Computed values

Task: estimate the r2SCAN+rVV10 result for a one-monolayer-thick SnS nanosheet adopting the SnS structure type (at +4% biaxial strain, relaxed from a polar start) (remark: not checked against measurements).
Answer: 2D stress σ along the armchair direction (σ > 0 for tension) 1.07 N/m and 2D stress in the zigzag direction (tensile positive) 1.98 N/m